{"compound": "the reaction NiCl2* → NiCl* + Cl* on Al/Ni-terminated NiAl(110) precovered with 5.3 C2H5 per nm²", "system": "0.94 nm² cell", "method": "rev-vdW-DF2", "remark": "the layer has a lower arrangement that the search missed; the saddle has no imaginary mode on a rigid slab; counts from the reactant's rearranged layer; the top may be too high, as its layer is in a higher form than the reactant's", "Ni-Cl bond length in the transition state (breaking bond) [angstrom]": 2.54, "net Bader charge of the adsorbate at the transition state [e]": -1.64, "zero-point energy correction to the forward activation energy [eV]": -0.02}
{"compound": "reaction NiCl2* + Si* → NiCl* + SiCl* on Ni-terminated δ-Ni2Si(100) (axes b < a < c) precovered with 13.4 Si per nm²", "system": "1.05 nm² cell", "method": "rev-vdW-DF2", "remark": "the barrier may be too low, as DFT didn't follow the whole path", "Ni-Cl bond length in the transition state (breaking bond) [angstrom]": 2.56, "d_TS(Cl-Si), forming bond [angstrom]": 2.26, "absolute value of the transition-state imaginary frequency, frozen slab [cm⁻¹]": 31, "net Bader charge of the adsorbate at the transition state [e]": -1.00, "zero-point energy correction to the forward activation energy [eV]": 0.00}